First-principles data

crystal  space group  system  functional  remark  result
K$_2$Se$_3$  Aea2  -  an independent-particle absorption spectrum (r2SCAN+rVV10, shifted to HSE06's gap)  -  optical absorption edge taken at α = 1 μm⁻¹ 1.61 eV; Δn(ω→0) in the IPA 0.620; spread of the absorption onset energy E$_{onset}$ between polarisations 0.60 eV; zero-frequency IPA refractive index n(0) 2.32; high-frequency dielectric constant ε$_∞$ in the independent-particle approximation 5.37; maximum theoretical power conversion efficiency (PCE) of a solar absorber layer 100 nm thick 21.0 %
LuCuO3  Ama2  -  r2SCAN+U with independent particles and r2SCAN+U's gap, where absorption reaches 1 per μm  by direct transitions alone, 0.55 eV above the indirect gap  optical absorption edge taken at α = 1 μm⁻¹ 1.54 eV
CsCdAs  P6$_3$/mmc  -  r2SCAN+rVV10 with independent particles and HSE06's gap, where absorption reaches 1 per μm  -  optical absorption edge taken at α = 1 μm⁻¹ 0.56 eV
CaNb$_2$O$_6$  P-3  gap: HSE06, wavelength: 589, thickness: 500  r2SCAN with independent particles and HSE06's gap, where absorption reaches 1 per μm  -  optical absorption edge taken at α = 1 μm⁻¹ 5.42 eV
HgTi2O5  P-1  gap: HSE06, wavelength: 589, thickness: 500  r2SCAN with independent particles and HSE06's gap, where absorption reaches 1 per μm  by direct transitions alone, 0.29 eV above the indirect gap  optical absorption edge taken at α = 1 μm⁻¹ 4.52 eV
BaWO$_3$F$_2$  P2$_1$  gap: HSE06, wavelength: 355, thickness: 500  r2SCAN with independent particles and HSE06's gap, where absorption reaches 1 per μm  by direct transitions alone, 0.06 eV above the indirect gap  optical absorption edge taken at α = 1 μm⁻¹ 5.13 eV
Mg$_5$Zn$_2$Se$_7$  P3m1  -  r2SCAN with independent particles and G0W0's gap, where absorption reaches 1 per μm  by direct transitions alone, 1.11 eV above the indirect gap  optical absorption edge taken at α = 1 μm⁻¹ 2.67 eV
CuSbTeSe  Cmc2$_1$  -  r2SCAN with independent particles and HSE06's gap, where absorption reaches 1 per μm  by direct transitions alone, 0.07 eV above the indirect gap  optical absorption edge taken at α = 1 μm⁻¹ 0.80 eV